1. low-density a-InGaZnO4 model with ρ = 4.75 g·cm⁻³, O atom (bonded to 1 In and 2 Zn; 3.49 Å from the defect) at an O vacancy (charge 0; the missing O was bonded to 1 In and 2 Zn; nearest metals In at 2.0 Å, Zn at 2.2 Å, Zn at 2.6 Å, Ga at 3.1 Å and Ga at 3.3 Å): LAK on r2SCAN geometries (remark: such values missed their lab check; a learned potential made the glass; includes a lasting rearrangement of the glass) nuclear quadrupole coupling constant C_Q of ¹⁷O 5.50 MHz
2. amorphous oxide of In and Zn in the atomic ratio 1:1, O atom (bonded to 3 In; 3.35 Å from the defect) at an O vacancy holding one H (charge -1; as H on metal; the missing O was bonded to 4 In; nearest metals In at 1.9 Å, In at 2.1 Å, In at 2.3 Å, In at 2.6 Å and Zn at 3.1 Å): DFT-r2SCAN (remark: such values missed their lab check; a learned potential made the glass; it may ionize in a larger cell; metals trap two of the electrons, and in HSE06 such forms are almost never as stable as charge +1) nuclear quadrupole coupling constant C_Q of ¹⁷O 5.19 MHz, asymmetry parameter of the nuclear quadrupole interaction 0.54
3. amorphous oxide of In and Ga in the atomic ratio 3:1, O atom (bonded to 2 In and 1 Ga; to 3 In and 1 Ga without the defect; 2.85 Å from the defect) at an O vacancy (charge 0; the missing O was bonded to 2 In and 1 Ga; nearest metals Ga at 1.6 Å, In at 2.0 Å, In at 2.2 Å, Ga at 3.0 Å and In at 3.5 Å): LAK on r2SCAN geometries (remark: such values missed their lab check; a learned potential made the glass) nuclear quadrupole coupling constant C_Q of ¹⁷O 3.22 MHz
4. amorphous Ga2O3, O atom (bonded to 3 Ga; 3.02 Å from the defect) at an O vacancy holding two H (charge 0; as two H on metals; the missing O was bonded to 3 Ga; nearest metals Ga at 1.7 Å, Ga at 1.9 Å, Ga at 2.1 Å, Ga at 2.9 Å and Ga at 3.2 Å): HSE06 on r2SCAN geometries (remark: such values missed their lab check; a learned potential made the glass) nuclear quadrupole coupling constant C_Q of ¹⁷O 6.43 MHz